DFT results

Formula, System, Method, ⟨d(C–Al)⟩ over 3 Al neighbors of the defect C [Å], net integrated spin magnetization [μ_B]
corundum (aluminum(III) oxide), "pair made of carbon on the oxygen site and a copper interstitial (C_O–Cu_i), C1 geometry, q = -1", r2SCAN meta-GGA, 1.887, 0